Simulation summary

crystal; case; functional; remark; H(products) − H(reactants) at 298 K [kJ mol⁻¹]
gas-phase silylation MoO2(acac)2 + SiHCl3 → MoO2(SiCl3)(acac) + Hacac; Hacac: acetylacetone (enol), acac: acetylacetonate; PW6B95-D3(BJ)//ωB97X-D3(BJ); "not checked against measurements; a species has a lower, rearranged form"; 77.3